DFT results

PBEsol gives the Σ27 (115)[1-10] symmetric tilt grain boundary in bcc Ta (remark: the same calculation in r2SCAN missed its lab check; may depend on the cell's size) a GB energy of 1.557 J m⁻².